Task: estimate the r2SCAN result for Nb3Mn2Pd in I41/amd.
Answer: bulk modulus 154 GPa